Simulation summary

compound, case, method, remark, "molecular adsorption energy, E(surface + molecule) − E(surface) − E(molecule) [eV]"
OH-terminated amorphous SiO2 (4.1 OH nm⁻²), "tricarbonyl(trimethylenemethane)ruthenium adsorbed on a full inhibitor layer of butylphosphonic acid (bound by BuPO3H2 + OH* → PC4H10O3* + H2O; 3.4 per nm²), less one molecule per cell,, 1.45 nm² supercell", r2SCAN+rVV10, not checked against measurements; one patch of a glass that a learned potential made; the slab has a lower form, -0.70